Calculated properties

- lone vanadium adatom at a close-packed V(110) step: RPBE (remark: functionals disagree on its spin) energy at the step's foot relative to the terrace -0.585 eV
- scandium trialuminide (Pm-3m), Be at the Al position (Be_Al), element-rich limits at μi = μi(pure element) or where a vacancy formation energy reaches zero, other compounds neglected: RPBE on r²SCAN geometries (remark: not checked against measurements) solution energy (Al-rich, Be from bulk Be) 0.68 eV, solution energy (Sc-rich, Be from bulk Be) 0.10 eV
- a-GaZnO (Ga:Zn = 2:1), Ga atom (bonded to 5 O; 4.00 Å from the defect) at interstitial H (charge -1; as a hydroxyl; nearest metals Zn at 2.3 Å, Ga at 2.4 Å, Ga at 2.5 Å, Zn at 2.6 Å and Ga at 3.3 Å): r²SCAN (remark: not checked against measurements; a learned potential made the glass; it may ionize in a larger cell; metals trap two of the electrons; without the cell's charged background, about 0.2 eV higher per unit of positive charge; with the core hole its sign may differ) initial-state Ga 1s binding-energy shift (relative to its element's mean in the defect-free film) 0.22 eV, initial-state Ga 1s binding-energy shift (relative to the same atom without the defect) 0.13 eV
- TiN(111)/monoclinic HfO2(001)/TiN(111) capacitor, Hf atom (bonded to 5 O at 1.97 to 2.23 Å; bonded to the added O; 2.6 Å into the monoclinic HfO2(001) from the electrode's outer plane) at interstitial O (0.9 Å outside the electrode's outer plane) in a stack: LAK ΔSCF on r²SCAN geometries (remark: atoms' shifts narrowly missed their lab check; one small model of the interface; a final state screened by an electron from the metal, up to 1 eV under the poorly screened one; the oxide's binding energies are probably too high) difference of the Hf 4f binding energy from that of gaseous HfF4 (the solid's counted from the Fermi level, and the gas's from the vacuum level) -9.21 eV
- hydroxylated wurtzite ZnO(0001), with 5.6 bridging OH per nm², band of the Hf-O stretch of OH bonded to Hf and Zn (one mode per cell) at the reacting site after the step O-H* + HfCl4 → O-HfCl3* + HCl, 1.1 nm² cell: rev-vdW-DF2 (remark: not checked against measurements; the slab has an unscreened polarization field; the product may have lower forms) infrared intensity (per cell, field normal to the surface) 13 km/mol
- reaction Ru(CO)* → Ru* + CO* on Al-terminated RuAl(100) precovered with 16.7 O per nm², slab cell with a surface area of 1.07 nm²: harmonic transition-state theory on optB88-vdW//rev-vdW-DF2 (remark: the same calculation in rev-vdW-DF2 missed its lab check on clean surfaces' barriers; the surface itself rearranges; the layer rearranges into a lower form than its reference; the layer has a lower arrangement that the search missed; counts from the reactant's rearranged layer; the top may be too high, as its layer is in a higher form than the reactant's; only an estimate, as no saddle converged; may be too fast, as any rise to the separated fragments isn't counted) log10 of the forward rate constant in s⁻¹ (200 °C) -2.4, log10 of the forward rate constant in s⁻¹ (300 °C) 0.3, log10 of the forward rate constant in s⁻¹ (400 °C) 2.2
- OH/H-terminated AlN(10-10) (one OH per surface Al, one H per surface N), etch step *NH + HCl(g) → Cl (held as an anion, near the surface but with no covalent bond to it) + *NH-H (HCl splitting its H-Cl bond), A_cell = 0.93 nm²: r²SCAN+rVV10 (remark: the surface is metastable, as it has a lower form) calculated gap of the thin slab with its surface states (before the step) 5.09 eV
- α-cristobalite SiO2(101) with 4.9 single silanols per nm², reaction O-WF5* + N2H4 → O-WF4(NHNH2)* + HF (co-reactant's ligand exchange; following O-H* + WF6 → O-WF5* + HF; the grafted W is bonded to one O of the surface), 1.63 nm² cell: r²SCAN+rVV10 Bader charge of the reacting O atom at the transition state -1.44 e, Bader charge of the reacting W atom at the transition state 3.24 e, Bader charge of the reacting F atom at the transition state -0.74 e, Bader charge of the reacting N atom at the transition state -0.78 e
- MoC (P-6m2), Li on Mo's site: optB86b-vdW on r²SCAN geometries (remark: not checked against measurements) solution energy (against bulk Li and bulk Mo) 3.78 eV
- hydroxylated h-La2O3(0001) with 10.0 OH nm⁻², C atom (bonded to O and 2 C) of intact adsorbed acetylacetone (enol), surface coverage 0.83 nm⁻²: PBEsol ΔSCF on r²SCAN+rVV10 geometries (remark: not checked against measurements; one of several forms of this termination; the surface is metastable, as it has a lower form; at best metastable, as a reacted form is lower; a bond of the surface opens; a little less sure, as it converged slowly) core-level C 1s binding-energy shift (relative to C bonded to O and 2 C in gaseous Hacac, 1.31, 1.38 and 1.49 Å from its heavy neighbours) -2.90 eV
- O on N's site with added H near the interface of pseudomorphic Al0.25Ga0.75N on GaN(0001), 3.4 Å into the Al0.25Ga0.75N from interface 1, the Ga face, (0001), of GaN against Al0.25Ga0.75N: r²SCAN (remark: one site in one model; not checked against measurements) binding energy (positive if bound) relative to interstitial H 5.0 Å into the Al0.25Ga0.75N (Fermi level at the CBM of GaN) 0.56 eV
- LaF3 (0001), ligand transfer F* + B(CH3)3 → CH3* + BF(CH3)2, which hands CH3 to a top La atom (originally bonded to 9 F), 1.33 nm² slab cell: r²SCAN+rVV10 zero-point correction to the adsorption energy before reaction 0.09 eV, zero-point correction to the reaction energy (from the separated reactants to the separated products) -0.03 eV
- OH-terminated m-ZrO2(-111) (4.5 bridging OH nm⁻²), C atom (bonded to O and Ru; one of 2 alike) of intact adsorbed RuCpEt(CO)2, surface coverage 0.75 nm⁻²: r²SCAN ΔSCF on r²SCAN+rVV10 geometries (remark: its lab check passed, but had no case like this) core-level C 1s binding energy (from the vacuum level of the adsorbate-free surface, calibrated to one measured line) 292.41 eV
- silicon carbodiimide nitride (Aea2), Se at the N position (Se_N), site 8b, first coordination shell 1 × C, average site–C distance 1.21 Å: HSE (remark: the host's gap may be too narrow; this method missed its lab check) transition level above valence band (+1/0) 2.57 eV, transition level below conduction band (+1/0) 3.21 eV, transition level above valence band (0/-1) 3.63 eV, transition level below conduction band (0/-1) 2.16 eV
- C_O near the a-SiO2/a-InGaZnO4 interface, 2.5 Å into the a-InGaZnO4 from interface 2: r²SCAN (remark: one site in one model; one charge is only metastable; includes a wider rearrangement of the stack; an unsure charge correction; its depth differs with its charge; the same calculation in HSE06 missed its lab check) transition level above valence band of amorphous InGaZnO4 (+4/+3) 2.89 eV
- clean GaAs(110), F atom (bonded to C; 3.6 Å above the adsorbate-free surface's top heavy atom; one of 3 alike) of intact adsorbed hexafluoroacetylacetone (enol), surface coverage 0.74 nm⁻²: PBEsol ΔSCF on r²SCAN+rVV10 geometries (remark: not checked against measurements) core-level F 1s binding-energy shift (relative to F bonded to C in gaseous Hhfac, F-C 1.35 Å) -2.13 eV
- the reaction Al(CH3CH(CH2)CH3)3* + Ni(tmeda)Cl2* → Al(CH3CH(CH2)CH3)3Cl* + Ni(tmeda)Cl* on Al-terminated Ni2Al3(10-11), tmeda: tetramethylethylenediamine: rev-vdW-DF2 (remark: this method puts whole depositions too far uphill) reaction energy (each species adsorbed separately) -0.42 eV
- wurtzite GaN (P63mc), Li on Ga's site next to Sc on Ga's site, net spin 3 μB at charge +1 and 2 μB at charge 0: HSE (remark: the same atoms are lower as another defect; the spin is unsure) mass-weighted displacement ΔQ between the charge states (+1/0) 1.81 amu^½ Å, largest displacement of an atom between the charge states (+1/0) 0.16 Å
- alpha-alumina (R-3c), H–Si complex (H_i–Si_Al), N↑ − N↓ equivalent to 0 μB at q = +2 and 1 μB at q = +1: r²SCAN (remark: it has rearranged away from the named sites; one charge is never the lowest (negative U); the pair isn't bound at some charges; such values missed their lab check) relaxation energy (charge +2, from the geometry of charge +1) 4.00 eV
- B1-MgO/B1-ZnO (111) superlattice, 2/2 cation-plane stacking, zero stress, R-3m symmetry: GGA-PBEsol (remark: not checked against measurements) lowest zone-center optical phonon (32-atom cell, no LO-TO splitting) 110 cm-1, highest zone-center optical phonon (32-atom cell, no LO-TO splitting) 614 cm-1
- a-GaZnO (Ga:Zn = 5:1), O atom (bonded to 3 Ga; 2.05 Å from the defect) at an O vacancy holding two H (charge 0; as two H on metals; the missing O was bonded to 3 Ga; nearest metals Ga at 1.7 Å, Ga at 1.9 Å, Ga at 2.1 Å, Zn at 2.9 Å and Ga at 3.0 Å): HSE06 on r²SCAN geometries (remark: such values missed their lab check; a learned potential made the glass) quadrupole coupling C_Q of ¹⁷O 5.67 MHz
- hydroxylated monoclinic HfO2(001) surface bearing 7.6 bridging OH per nm², reaction O-H* + O-SiCl3* → (O)2SiCl2* + HCl (later ligand exchange; following O-H* + SiCl4 → O-SiCl3* + HCl; the grafted Si is bonded to two O and one OH of the surface), A_cell = 1.06 nm²: transition-state theory on HSE06-D3(BJ)//r²SCAN+rVV10 (remark: r2SCAN+rVV10 missed its lab check on barriers; the forward barrier counts from a state in which a bond has already changed; the products lie above the transition state) log10 of the rate constant of crossing the barrier in s⁻¹ (from an intermediate, 100 °C) 2.1, log10 of the rate constant of crossing the barrier in s⁻¹ (from an intermediate, 200 °C) 4.4, log10 of the rate constant of crossing the barrier in s⁻¹ (from an intermediate, 300 °C) 5.9, log10 of the rate constant of crossing the barrier in s⁻¹ (from an intermediate, 400 °C) 7.0
- BN (F-43m), Fe on B's site, charge +1: r²SCAN (remark: such values missed their lab check, which had only other elements) initial-state B 1s binding-energy shift from the perfect crystal (mean over 11 atoms 2.6 Å from the defect's centre) 0.73 eV
- Ti(CH3)Cl3* + AlH2* → Ti(CH3)Cl2* + AlH2Cl* on Al3Ti(110) (Al termination): RPBE//rev-vdW-DF2 activation barrier from the separately adsorbed reactants 0.36 eV